Computed values

K6F4BrCl [No. 12] by DFT (r2SCAN) => orientationally averaged electronic relative permittivity εr,∞ 2.089, zero-frequency electronic refractive index (directional average) 1.446
K2Na2HfTe4 [No. 21] by DFT (LDA) => mean atomic volume 37 Å^3/atom
BaAs2P [C2/m] by HLE17 => theoretical Eg 1.0 eV
In4PAsSb2 [No. 156] by DFT (PBEsol) => mean atomic volume 31 Å^3/atom
La3Bi6SbAs2 [No. 12], (010) in-plane biaxial strain of +0.5% by PET-OMat-S (machine-learned potential) (remark: doubtful: it relaxed to a cell whose proportions differ from the given one's by over 8%) => energy relative to the unstrained structure 0.559 meV/atom, half-trace of the in-plane stress tensor (compression negative) 0.577 GPa
SrNb2Si2C [P4/mmm] by SOGGA11 => lowest optical phonon frequency at Γ (imaginary shown as negative) 123.2 1/cm
Ca2Fe3CoSi4 [No. 21] by PET-OMat-S (machine-learned potential) => mean atomic volume 15 Å^3/atom
BaMg5P4 [P-3m1], +2.25% uniaxial strain along [1-100] by DFT (PBEsol) (remark: without LO-TO splitting) => highest phonon wavenumber at q = 0 (without LO–TO splitting) 343 1/cm
Hf2AlSi2 [No. 12] by hybrid DFT (HSE06) => average DOS within approximately ±0.4 eV of the Fermi level 0.343 states/eV per atom
SrPbBr3Cl [Pmm2] by DFT (PBEsol) (remark: doubtful: the cell and its end members may not have kept one structure) => enthalpy of mixing ΔH_mix from the P4/mmm end members SrPbCl4 and SrPbBr4 7.149 meV/atom
Ti6Nb2VZn3 [No. 65], (001) in-plane biaxial strain of +1.2% by PET-OMat-S (machine-learned potential) => lowest optical phonon frequency at Γ (imaginary shown as negative) 51.23 1/cm
BiSbIn2O6 [No. 31], under uniaxial strain of +1% in the [001] direction by DFT (PBEsol) => lowest optical phonon frequency at Γ (imaginary shown as negative) 63.78 1/cm, orientationally averaged electronic relative permittivity εr,∞ 6.375, zero-frequency electronic refractive index (directional average) 2.525